{"compound": "FrGaO2", "space_group": "I-42d", "system": "-2.4% biaxial strain in the (001) plane", "method": "HSE", "theoretical direct gap Eg,dir [eV]": 4.604}
{"compound": "Ba2Ag5BiSe3S3", "space_group": "Cm, monoclinic", "method": "PET-MAD-S 1.6+D3(BJ) (machine-learned potential)", "volume [Å³/atom]": 24.4}
{"compound": "LuInGa", "space_group": "P-6m2", "method": "BEEF-vdW", "near-Fermi-level density of states (DOS, window half-width ≈ 0.2 eV) [states/eV per atom]": 0.446, "avg. Fermi velocity vF [10⁵ m/s]": 5.969}
{"compound": "Zr2Zn2Sn", "space_group": "Cmmm, orthorhombic", "method": "HSE", "E_f [eV/atom]": -0.42}